{"formula": "In1 Pt2 Y2", "sg": "No. 71", "xc": "DFT (LDA)", "near-Fermi-level density of states (DOS, window half-width ≈ 0.2 eV) [states/eV per atom]": 0.583}
{"formula": "Al1 Be1 In1 Se2 Te2", "sg": "No. 5", "xc": "MACE-MPA-0 (machine-learned potential)", "K_0 [GPa]": 40}